Task: estimate the r²SCAN+rVV10 result for In3Se4 (R-3m).
Answer: spin polarisation of the current, negative for the minority spin 0.00 %, root-mean-square Fermi velocity 8.81 10⁵ m/s, lowest plasma frequency of any direction 1.21 eV, resistivity times mean free path 38.4 10⁻¹⁶ Ω m², resistivity times mean free path, along the best axis 26.8 10⁻¹⁶ Ω m² and resistivity times mean free path, along the worst axis 276.8 10⁻¹⁶ Ω m²

Task: estimate the DFT-LDA result for Pd₅Zn₂ (I4/mmm).
Answer: volume 13.6 Å³/atom

Task: estimate the HSE06 hybrid DFT result for BeRuNOF₅ (P1̄).
Answer: computed band gap 4.30 eV

Task: estimate the r²SCANh result for chalcopyrite ZnGeSb₂ (I4̄2d).
Answer: formation energy -0.08 eV/atom

Task: estimate the r2SCAN meta-GGA result for BeGa₂GeN₄ (Pmn2₁).
Answer: density 5.60 g/cm³, energy above competing phases 19 meV/atom and cohesive energy 4.75 eV/atom

Q: What does r2SCAN meta-GGA give for chalcopyrite CuBS₂?
A: The electronic permittivity by r2SCAN is 7.77.

Task: estimate the r2SCAN meta-GGA result for perovskite CaCoH₃.
Answer: formation energy -0.52 eV/atom

Task: estimate the r2SCAN meta-GGA result for SnIBr (Pnma).
Answer: density 4.90 g/cm³, energy above competing phases -3 meV/atom and cohesive energy 2.63 eV/atom

Task: estimate the Boltzmann equation in PET-MAD, on a structure that the potential relaxed and DFT didn't result for CdAsP (I2₁2₁2₁) (temperature: 300).
Answer: mean lattice thermal conductivity at 300 K by the Boltzmann equation in a learned potential 3.61 W/(m K), lattice thermal conductivity in its best direction at 300 K by the Boltzmann equation in a learned potential 4.86 W/(m K), lattice thermal conductivity in its worst direction at 300 K by the Boltzmann equation in a learned potential 2.75 W/(m K), ratio of the best direction's lattice thermal conductivity to the worst's at 300 K by the Boltzmann equation in a learned potential 1.77, mean lattice thermal conductivity with one isotope of each element at 300 K by the Boltzmann equation in a learned potential 3.64 W/(m K) and mean width of the phonons, as a share of their frequency, at 300 K by the Boltzmann equation in a learned potential 1.61 %

Q: What does r²SCAN+rVV10 give for SrO2 (C2/c)?
A: The formation energy is -2.16 eV/atom.
In the lab, SrO2 (I4/mmm) shows a formation enthalpy of -641.42 kJ/mol, or -2.216 eV/atom (298 K).

Q: What does r²SCAN+rVV10 give for CdIn₂GeN₄ (I4̄2m)?
A: The net magnetic moment is 0.00 μB/atom.

Task: estimate the Boltzmann equation in r²SCAN+rVV10 result for Nb₂RuS₆ (Cm) (temperature: 300).
Answer: mean lattice thermal conductivity at 300 K by the Boltzmann equation in r2SCAN 34.55 W/(m K), lattice thermal conductivity in its worst direction at 300 K by the Boltzmann equation in r2SCAN 2.78 W/(m K), ratio of the best direction's lattice thermal conductivity to the worst's at 300 K by the Boltzmann equation in r2SCAN 18.76, mean width of the phonons, as a share of their frequency, at 300 K by the Boltzmann equation in r2SCAN 0.30 % and share of the lattice thermal conductivity that is tunnelling between modes at 300 K by the Boltzmann equation in r2SCAN 0.21 %

Task: estimate the DFT (PBEsol) result for Hf₅Ir₃B (P6₃/mcm).
Answer: net magnetic moment 0.00 μB/atom

Q: What does r2SCAN meta-GGA give for Na₃N (Pnma)?
A: The density is 1.94 g/cm³, the energy above competing phases is 276 meV/atom, the cohesive energy is 1.78 eV/atom and the states at Fermi level is 0.04 per eV per atom.

Q: What does r2SCAN meta-GGA give for BaW₂ReN₆ (Amm2)?
A: The formation energy is -0.43 eV/atom.

Q: What does r²SCANh give for YAgO₂ (R3̄m)?
A: The computed band gap is 3.64 eV.

Q: What does HSE06 hybrid DFT give for HgBe₄Te₅ (I4̄m2)?
A: The computed band gap is 1.94 eV.

Q: What does HSE06 hybrid DFT give for Cs₂BeGeTe₄ (Fddd)?
A: The computed band gap is 1.67 eV.

Task: estimate the r2SCAN meta-GGA result for CaPtSn₂O₆ (Cmmm).
Answer: net magnetic moment 0.00 μB/atom

Task: estimate the r²SCAN+U result for 2H delafossite AgCoO₂.
Answer: net magnetic moment 0.00 μB/atom

Q: What does r²SCAN+U give for SrPbCu4O4 (P2/c)?
A: The density is 6.68 g/cm³.

Q: What does r²SCAN+rVV10 give for alpha-Bi₂O₃?
A: The formation energy is -1.35 eV/atom.
In the lab, it shows a formation enthalpy of -573.9 kJ/mol (α (bismite), 298 K).

Task: estimate the r²SCAN+rVV10 result for Y₆Bi₅Te₇ (Pmm2).
Answer: shear modulus 25 GPa and Young's modulus 67 GPa

Task: estimate the r²SCAN, with independent particles result for TaMoN (P4/nmm).
Answer: film's extinction coefficient k at 365 nm 2.50 and film's refractive index n at 365 nm 3.79

Task: estimate the r2SCAN meta-GGA result for the LaAgTi₂O₆(102) surface (Pc).
Answer: surface energy 1.09 J/m2

Task: estimate the DFT (PBEsol) result for the TiMnCo₄Zn₂(100) surface (P4/mmm).
Answer: surface energy 2.47 J/m2

Q: What does r²SCAN+rVV10 give for the ordered Cd₀.₈Zn₀.₂Te(112̄0) surface (R3m)?
A: The ionization energy is 5.51 eV.

Q: What does r2SCAN meta-GGA give for BaNd₂PdO₅ (P4/mbm)?
A: The lattice thermal conductivity along a at 300 K by the Boltzmann equation in r2SCAN is 2.97 W/(m K), the lattice thermal conductivity along b at 300 K by the Boltzmann equation in r2SCAN is 2.97 W/(m K), the lattice thermal conductivity along c at 300 K by the Boltzmann equation in r2SCAN is 3.22 W/(m K), the free path beyond which half of the heat is carried at 300 K by the Boltzmann equation in r2SCAN is 11.4 nm, the mean lattice thermal conductivity with one isotope of each element at 300 K by the Boltzmann equation in r2SCAN is 3.09 W/(m K) and the share of the heat-carrying phonons' scattering that is by four-phonon collisions at 300 K by the Boltzmann equation in r2SCAN is 10.4 %.

Q: What does phonons alone in r²SCAN, at 300 K give for Li2YZr2N4 (R-3m) (spin-orbit: if heavy)?
A: The phonon-limited resistivity at 300 K in r2SCAN, with any correction for spin-orbit coupling is 36.30 μΩ cm and the mean free path of electrons at 300 K in r2SCAN, with any correction for spin-orbit coupling is 7.7 nm.

Task: estimate the Boltzmann equation in r²SCAN result for ZnBeO₂ (I4̄2d) (temperature: 300).
Answer: mean lattice thermal conductivity in r2SCAN at 300 K 26.6 W/(m K), lattice thermal conductivity in its worst direction at 300 K by the Boltzmann equation in r2SCAN 23.45 W/(m K), ratio of the best direction's lattice thermal conductivity to the worst's at 300 K by the Boltzmann equation in r2SCAN 1.20, mean width of the phonons, as a share of their frequency, at 300 K by the Boltzmann equation in r2SCAN 0.89 % and share of the lattice thermal conductivity that is tunnelling between modes at 300 K by the Boltzmann equation in r2SCAN 1.14 %

Task: estimate the r2SCAN meta-GGA result for SmNiH₃ (Cmcm) (remark: 4f moments left out).
Answer: net magnetic moment 0.17 μB/atom

Q: What does r2SCAN meta-GGA give for Pt₁₂Ga₃Sb (P4/mmm)?
A: The volume is 15.3 Å³/atom.